Simulation summary

Cu3ZnO4(AsO4) (space group No. 160) | DFT-r2SCAN | calculated density: 5.61 g/cc | energy above the lowest-energy combination of other phases: 181 meV atom⁻¹ | crystal binding energy relative to isolated atoms: 3.80 eV/atom
VNiP (space group No. 189), no spin | DFT-r2SCAN | calculated density: 6.79 g/cc | crystal binding energy relative to isolated atoms: 5.03 eV/atom | density of states at the Fermi energy: 0.717 per eV per atom